r2SCAN with spin–orbit coupling run on Fe6CoPd5 (Immm) finished: magnetic anisotropy constant = 0.53 MJ/m³, magnetic anisotropy energy = 0.076 meV per magnetic atom, magnetic anisotropy field = 0.83 T, magnetic hardness parameter = 0.51, bound on the energy product = 517 kJ/m³
r2SCAN+rVV10 with HSE06 band edges run on monoclinic Sr2ZnSbP (P21/m), manganese at the zinc position, at the allowed chemical potentials that minimize its formation energy finished: formation energy with Fermi level in mid gap = 0.74 eV
r2SCAN meta-GGA run on tetragonal TiVBi (I4/mmm) (remark: The state that began with all its spins parallel has lost its moments, and lies 58 meV per spin above this order in r2SCAN+rVV10, which is far more than parallel spins do in the model. So its spins don't follow the model, and none of these values can be relied on) finished: mean spins with what they induce (V) = 2.97 μB
r2SCAN with HSE06 band edges run on monoclinic CuNb3O8 (P21/c), magnesium at the copper position, at the allowed chemical potentials that minimize its formation energy (remark: further charges may be stable) finished: formation energy with Fermi level in mid gap = 0.46 eV